| compound | case | method | remark | bare-surface work function Φ_0 [eV] |
|---|---|---|---|---|
| bare Cu(111) | ordered monolayer of the carboxylic acid C5H10O2 (R-COOH → RCOO* + ½ H2, R = butyl), 5.21 molecules per nm², 2 per cell | optB88-vdW on rev-vdW-DF2 geometries | not checked against measurements; noisy by about 0.05 eV | 5.08 |